Compound, Symmetry, Case, Functional, Remark, Result
MgO (magnesia), -, "Al replacing Mg, charge +1, atom: Mg with 6 O at 2.09 to 2.26 Å, 4.2 Å from the defect", HSE06 ΔSCF on r2SCAN geometries, "such values missed their lab check, which had only other elements; the frozen core may make Mg's shifts 10 to 20% too large", core-level Mg 2p binding-energy shift (relative to the perfect crystal) 0.49 eV
dissociation of SO(OH)2 into SO2(OH) and H in the gas phase, -, parent molecule: sulfurous acid, PBE0-D3(BJ)//ωB97X-D3(BJ), not checked against measurements, bond dissociation energy at 0 K 3.54 eV
clean Si(001)-2×1, -, "reaction BH3(g) → BH2* + H* (dissociative adsorption) at neighbouring atoms of two dimers in one row (bare Si and bare Si), 2.36 nm² cell", r2SCAN+rVV10, the saddle covers only a later part of the step, B-Si distance at the transition state (a bond that the reaction forms) 2.06 Å; H-Si distance at the transition state (a bond that the reaction forms) 1.59 Å; B-H distance at the transition state (a bond that the reaction breaks) 1.71 Å; lower bound on the transition state's imaginary frequency 293 cm-1
amorphous phase of In-Ga-Zn-O with 1:4:1 cation stoichiometry, -, "Ga atom (bonded to 5 O; 2.34 Å from the defect) at an O vacancy holding one H (charge +1; as H on metal; the missing O was bonded to 3 Ga; nearest metals Ga at 1.8 Å, Ga at 2.3 Å, Ga at 2.8 Å, Ga at 3.0 Å and Ga at 3.1 Å)", r²SCAN, such values missed their lab check; a learned potential made the glass, quadrupole coupling C_Q of ⁷¹Ga 22.3 MHz; field-gradient asymmetry η 0.67
bimolecular gas-phase exchange RuCl4 + BH3 → RuHCl3 + BH2Cl, -, -, transition-state theory with Eckart tunneling on CCSD(T)//ωB97X-D3(BJ), "not checked against measurements; in ωB97M-V at 300 °C it's limited by collisions, so only an upper bound; a ground state's spin is unsure; overstated, as the saddle lies below the reactants; its basis overbinds saddles with such heavy atoms, so the barrier is probably too low", "log10 of the rate constant in cm³ molecule⁻¹ s⁻¹ (100 °C, high-pressure limit) -9.2; log10 of the rate constant in cm³ molecule⁻¹ s⁻¹ (200 °C, high-pressure limit) -9.2; log10 of the rate constant in cm³ molecule⁻¹ s⁻¹ (300 °C, high-pressure limit) -9.1; log10 of the rate constant in cm³ molecule⁻¹ s⁻¹ (400 °C, high-pressure limit) -9.1"
gas-phase dissociation ZnMeBr → ZnBr + CH3, -, -, PBE0-D3(BJ)//ωB97X-D3(BJ), not checked against measurements, bond dissociation energy at 0 K 3.04 eV
rhombohedral ZnInGaO4 (indium gallium zinc oxide), "R3m, rhombohedral", "Ti replacing Zn, ordered model, charge +2, no free-carrier scattering, 1e20 defects/cm³, averaged over directions", r2SCAN + T-matrix and Boltzmann transport, "this method missed its lab check on dopants that give free carriers; the defect's scattering is probably a little low; the real, disordered material conducts heat much less well", lattice thermal conductivity at 300 K (free paths limited by boundaries to 20 nm) 5.09 W/(m K); lattice thermal conductivity at 300 K (free paths limited by boundaries to 100 nm) 8.78 W/(m K); lattice thermal conductivity at 300 K (free paths limited by boundaries to 1000 nm) 14.9 W/(m K)
hexagonal ZnO (zinc(II) oxide), "P6_3mc, hexagonal", "S on O's site at the I2 stacking fault on (0001), charge 0", HSE06 on r2SCAN geometries, not checked against measurements, "segregation energy (on the site nearest the fault plane, negative if bound) -0.108 eV"
zincblende boron phosphide, "F-43m, cubic", "Ge replacing P, charge -1", GGA-PBEsol, -, on-site force constant of Ge (in any direction) 19.8 eV/Å²
IrF adsorbed on O-precovered Ir(211) with 11.0 O atoms per nm², -, 1.09 nm² cell, rev-vdW-DF2, "the layer rearranges into a higher form than its reference, and a lower one may exist; the search may have missed a lower arrangement of the layer", net Bader charge on the adsorbate 0.01 e; work function change on adsorption 0.58 eV; highest harmonic wavenumber of the adsorbate 617 cm-1
ferroelectric LiNbO3, R3c, Na on Nb's site, DD-RSH-CAM, this charge state isn't settled, "distance from the Na atom to its nearest neighbour, O (charge 0) 2.09 Å; displacement of the Na atom from the lattice site (charge 0) 0.48 Å; distance from the Na atom to its nearest neighbour, O (charge -4) 2.18 Å; displacement of the Na atom from the lattice site (charge -4) 0.05 Å"
gaseous GaH2Ph, -, name: dihydrido(phenyl)gallium, B2GP-PLYP-D3(BJ)//ωB97X-D3(BJ), not checked against measurements, vertical ionization energy 9.28 eV; adiabatic ionization energy 8.95 eV; vertical electron affinity 0.17 eV; adiabatic electron affinity 0.32 eV; anion vertical detachment energy 0.89 eV
Rh(acac)2 adsorbed on Si-terminated MnP-type RhSi(011) (axes b < a < c), -, acac: acetylacetonate, rev-vdW-DF2, -, shortest bond from adsorbate Rh to surface Si 2.22 Å; shortest bond from adsorbate Rh to surface Rh 2.67 Å; shortest bond from adsorbate O to surface Si 1.71 Å; longest C-C bond length within the adsorbate 1.50 Å; longest Rh-O bond length within the adsorbate 2.11 Å; longest C-O bond length within the adsorbate 1.33 Å
amorphous phase of In-Ga-Zn-O with 1:3:6 cation stoichiometry, -, "Ga atom (bonded to 4 O; 2.49 Å from the defect) at an O vacancy (charge +2; the missing O was bonded to 1 Ga and 3 Zn; nearest metals Zn at 2.1 Å, Zn at 2.4 Å, Ga at 2.5 Å, Ga at 2.9 Å and Zn at 3.2 Å)", LAK on r2SCAN geometries, "such values missed their lab check; a learned potential made the glass; the structure isn't a minimum in HSE06; includes a lasting rearrangement of the glass; the sign means little, as η is near 1", quadrupole coupling C_Q of ⁷¹Ga -9.4 MHz
amorphous phase of In-Ga-Zn-O with 1:2:1 cation stoichiometry, -, "Ga atom (bonded to 4 O; 2.50 Å from the defect) at interstitial H (charge +1; as a hydroxyl; nearest metals Ga at 2.3 Å, Zn at 2.4 Å, Ga at 2.5 Å, Zn at 2.7 Å and Ga at 2.9 Å)", LAK on r2SCAN geometries, "such values missed their lab check; a learned potential made the glass; the sign means little, as η is near 1", quadrupole coupling C_Q of ⁷¹Ga 7.3 MHz
GaN (gallium(III) nitride), -, "Pd_{i} diffusion, path: the lowest for long-range travel within one plane, charge 0", r²SCAN, not checked against measurements, lowest principal value of the saddle's elastic dipole less the ground state's orientation average (positive if it expands the crystal) -4.7 eV; middle principal value of the saddle's elastic dipole less the ground state's orientation average (positive if it expands the crystal) -1.4 eV; highest principal value of the saddle's elastic dipole less the ground state's orientation average (positive if it expands the crystal) 5.2 eV
substitutional P at the Al site 2.7 Å below the Al-terminated γ-TiAl(110) surface, -, indices of the four-atom cell, rev-vdW-DF2, this method missed its lab check on pure metals, "substitution energy (P taken from gaseous PH3 minus 3/2 H2, Al returned to solid Al) -0.73 eV; segregation energy (from the like site 5.5 Å deep, negative if this site is favored) 0.10 eV"
Pca2₁ HfO2 with 6.25% Ti on the cation sites, -, "(111) film at -3% biaxial strain, one quasi-random Hf30Ti2O64 cell, single domain, axis 1 the long one and 3 along the polarization as counted from fluorite", r²SCAN, not checked against measurements, "piezoelectric constant d33,f of a clamped film (along its normal) -2.81 pm/V"
bare (110) face of RuAl, -, "surface Ru atom (bonded to 6 Al and 4 Ru, and to Cl of the adsorbate; level with the adsorbate-free surface's top heavy atom; one of 2 alike) beside reacted SiMe2Cl2 (split into C2H6Si (on Ru) and 2 × Cl (on Al and Ru)), coverage 1.00 per nm²", r2SCAN+rVV10, other products may be lower, shortest bond length Ru-Al 2.52 Å; longest bond length Ru-Al 2.66 Å; shortest bond length Ru-Ru 2.84 Å; longest bond length Ru-Ru 3.14 Å; bond length Ru-Cl (to the adsorbate) 2.48 Å
the gas-phase ion-pair formation e⁻ + Si(OH)2(OMe) → Si(OH)2⁺ + OCH3⁻ + e⁻, -, -, ωB97M-V//ωB97X-D3(BJ), not checked against measurements, thermochemical threshold energy at 0 K 10.28 eV
"reaction SiH2I(a) → SiHI(a) + H(a) on δ-Ni2Si(100), Ni termination, b < a < c axis convention", -, -, harmonic transition-state theory on RPBE//rev-vdW-DF2, a pose with a barely broken bond is lower, log10 of the forward rate constant in s⁻¹ (200 °C) 8.5; log10 of the forward rate constant in s⁻¹ (300 °C) 9.4; log10 of the forward rate constant in s⁻¹ (400 °C) 10.0
clean (110) facet of W, -, "reaction C2H3O2* + H2 → AcOH + H* at a full inhibitor layer of acetic acid (bound by AcOH → C2H3O2* + ½ H2; 7.4 per nm²), 1.48 nm² cell", RPBE//r2SCAN+rVV10, r2SCAN+rVV10 missed its lab check on layers' densities and losses, activation barrier (from the adsorbed state) 2.15 eV; transition-state energy (relative to the separated reactants) 2.17 eV; largest barrier from a minimum on the path itself 1.45 eV; reaction energy (from the separated reactants to the adsorbed products) 1.12 eV; reaction energy (from the separated reactants to the separated products) -0.09 eV; desorption energy of the gaseous product -1.21 eV
hexagonal boron nitride, -, "complex of Mg replacing B and the H interstitial, at the measured lattice, charge 0, Cs symmetry, local vibrational mode: the only one, mainly a stretch of N-H", r²SCAN, -, harmonic wavenumber 3354 cm-1; harmonic wavenumber (D in place of the defect's H) 2454 cm-1; harmonic wavenumber (¹⁵N in place of ¹⁴N at an N 1.02 Å from the defect's H) 3347 cm-1
θ-CuAl2(001) slab with Al termination and a CH3CH(CH2)CH3 adsorbate layer, -, 1.46 nm² cell, r2SCAN+rVV10//rev-vdW-DF2, "not checked against measurements; the surface itself rearranges; at best metastable in rev-vdW-DF2; may be far too high, as forms that rebuild the surface were set aside", "mean formation energy per adsorbate (6.2 per nm², against CH4(g) and H2(g)) 3.14 eV"